DFT results

crystal  symmetry  case  method  remark  result
ordered In0.875Al0.125P  F-43m  vacancy on the P sublattice, on the 16e position, fractional coordinates 0.88, 0.88, 0.88  HSE06  further charges may be stable  transition level above valence band (+3/+1) 0.12 eV; transition level below conduction band (+3/+1) 1.58 eV; transition level above valence band (+1/-1) 1.18 eV; transition level below conduction band (+1/-1) 0.51 eV
cubic Y2O3  -  B-on-Y substitution, Wyckoff position 8a (0, 0, 0)  HSE06  -  transition level above valence band (+4/+3) 0.75 eV; transition level below conduction band (+4/+3) 4.91 eV; transition level above valence band (+1/0) 1.01 eV; transition level below conduction band (+1/0) 4.65 eV
Au2(SeO3)2(SeO4)  Cmc21  Cd-on-Au substitution  r2SCAN+rVV10 with HSE06 band edges  further charges may be stable  transition level above valence band (0/-1) 1.21 eV; transition level below conduction band (0/-1) 1.45 eV
alpha-Si3N4  -  vacancy on the Si sublattice, multiplicity 6, Wyckoff letter c, fractional position 0.08, 0.51, 0  r2SCAN with HSE06 band edges  further charges may be stable  transition level above valence band (+3/+2) 0.71 eV; transition level below conduction band (+3/+2) 5.42 eV; transition level above valence band (+2/0) 1.18 eV; transition level below conduction band (+2/0) 4.96 eV; transition level above valence band (0/-1) 1.50 eV; transition level below conduction band (0/-1) 4.63 eV
Hf2ON2  I4/mmm  S-on-N substitution  r2SCAN with HSE06 band edges  -  transition level above valence band (0/-1) 2.44 eV; transition level below conduction band (0/-1) 0.58 eV
stannite Ag2CdSnS4  -  antisite Cd on the Ag sublattice  HSE06  further charges may be stable  transition level above valence band (+1/0) 1.29 eV; transition level below conduction band (+1/0) 0.02 eV
BaZrO3  I4/mcm  Zr interstitial  HSE06  further charges may be stable  transition level above valence band (+4/+3) 3.48 eV; transition level below conduction band (+4/+3) 1.22 eV; transition level above valence band (+3/+2) 3.97 eV; transition level below conduction band (+3/+2) 0.73 eV; transition level above valence band (+2/0) 4.11 eV; transition level below conduction band (+2/0) 0.59 eV
2H-WS2  P63/mmc  complex formed by a Re-on-W substitution and a C-on-S substitution  r2SCAN  -  transition level above valence band (0/-1) 0.64 eV
CaB2C2  I4/mcm  antisite C on the B sublattice  HSE06  -  transition level above valence band (+1/0) 0.97 eV; transition level below conduction band (+1/0) 0.03 eV
Zn2Sn2As3P  C2  Fe-on-Sn substitution  HSE06  -  transition level above valence band (-1/-2) 0.85 eV; transition level below conduction band (-1/-2) 0.12 eV
palmierite (K2Pb(SO4)2)  -  H at an interstitial site  r2SCAN with HSE06 band edges  -  transition level above valence band (+1/-1) 4.17 eV; transition level below conduction band (+1/-1) 1.89 eV
Li3TlTiS4  P-43m  Mg on Li's site  HSE06  -  transition level above valence band (+1/0) 2.86 eV; transition level below conduction band (+1/0) 0.74 eV
KHfS2F  P21/m  vacancy on the K sublattice  DD-RSH-CAM  further charges may be stable  transition level above valence band (0/-1) 0.84 eV; transition level below conduction band (0/-1) 2.86 eV
stannite Cu2CdSnTe4  -  Mg-on-Cu substitution  HSE06  -  transition level above valence band (+1/0) 0.69 eV; transition level below conduction band (+1/0) 0.02 eV
ferroelectric LiNbO3  R3c  Ti-on-Nb substitution  r2SCAN with HSE06 band edges  further charges may be stable  transition level above valence band (+3/+2) 1.08 eV; transition level below conduction band (+3/+2) 3.95 eV
CdAs2  I4122  O-on-As substitution  HSE06  further charges may be stable  transition level above valence band (+1/0) 0.93 eV; transition level below conduction band (+1/0) 0.00 eV